Simulation summary

B2GP-PLYP-D3(BJ)//ωB97X-D3(BJ) gives gaseous WClBr⁻ (sextet, anion of: bromochlorotungsten) (remark: a ground state's spin is unsure; the ion may have a lower form) a relative electronic energy of the quartet state (sextet = 0) of 0.09 eV.

ωB97M-V//ωB97X-D3(BJ) gives gaseous Cr(OH)2⁻ (sextet, anion of: dihydroxochromium) a relative electronic energy of the quartet state (sextet = 0) of 0.15 eV.

r2SCAN-D4//ωB97X-D3(BJ) gives gaseous Fe(OH)(Me-amd)⁺ (sextet, cation of: (N,N'-dimethylacetamidinato)(hydroxo)iron) (remark: the quartet is spin-contaminated, so the true gap may differ much) a relative electronic energy of the quartet state (sextet = 0) of 0.76 eV.

PBE0-D3(BJ)//ωB97X-D3(BJ) gives gaseous MoCl(OEt)⁻ (sextet, anion of: chloro(ethoxo)molybdenum) a relative electronic energy of the quartet state (sextet = 0) of 0.63 eV.

PBE0-D3(BJ)//ωB97X-D3(BJ) gives gaseous WF (name: tungsten monofluoride) a relative electronic energy of the quartet state (sextet = 0) of 0.68 eV.

r2SCAN-D4//ωB97X-D3(BJ) gives gaseous FeBr2(CO)2⁺ (sextet, cation of: dibromodicarbonyliron) (remark: a ground state's spin is unsure) a relative electronic energy of the quartet state (sextet = 0) of -0.11 eV.

r2SCAN-D4//ωB97X-D3(BJ) gives gaseous CrO⁻ (sextet, anion of: chromium monoxide) (remark: a ground state's spin is unsure) a relative electronic energy of the quartet state (sextet = 0) of 0.37 eV.

ωB97M-V//ωB97X-D3(BJ) predicts that gaseous FeF2(CO)⁺ (sextet, cation of: carbonyldifluoroiron) has a relative electronic energy of the quartet state (sextet = 0) of 0.33 eV.

r2SCAN-D4//ωB97X-D3(BJ) gives gaseous FeOBr (name: bromooxoiron) (remark: the quartet is spin-contaminated, so the true gap may differ much) a relative electronic energy of the quartet state (sextet = 0) of 0.58 eV.

ωB97M-V//ωB97X-D3(BJ) predicts that gaseous Fe(acac)2⁺ (sextet, cation of: bis(acetylacetonato)iron) has a relative electronic energy of the quartet state (sextet = 0) of 0.29 eV.

B2GP-PLYP-D3(BJ)//ωB97X-D3(BJ) predicts that gaseous Cr(CO)3⁻ (sextet, anion of: tricarbonylchromium) (remark: the quartet is spin-contaminated, so the true gap may differ much; a ground state's spin is unsure) has a relative electronic energy of the quartet state (sextet = 0) of 0.47 eV.

PBE0-D3(BJ)//ωB97X-D3(BJ) predicts that gaseous CoF2Cl⁺ (sextet, cation of: chlorodifluorocobalt) (remark: the quartet is spin-contaminated, so the true gap may differ much; a ground state's spin is unsure) has a relative electronic energy of the quartet state (sextet = 0) of 0.06 eV.

B2GP-PLYP-D3(BJ)//ωB97X-D3(BJ) predicts that gaseous MoH(CO) (name: carbonylhydridomolybdenum) has a relative electronic energy of the quartet state (sextet = 0) of 0.16 eV.

ωB97M-V//ωB97X-D3(BJ) gives gaseous Mo(CO)2⁺ (sextet, cation of: dicarbonylmolybdenum) a relative electronic energy of the quartet state (sextet = 0) of 0.16 eV.

B2GP-PLYP-D3(BJ)//ωB97X-D3(BJ) predicts that gaseous VCp⁻ (sextet, anion of: (cyclopentadienyl)vanadium) (remark: a ground state's spin is unsure) has a relative electronic energy of the quartet state (sextet = 0) of 0.01 eV.

r2SCAN-D4//ωB97X-D3(BJ) gives gaseous RuI2⁺ (sextet, cation of: ruthenium diiodide) (remark: a ground state's spin is unsure) a relative electronic energy of the quartet state (sextet = 0) of 0.03 eV.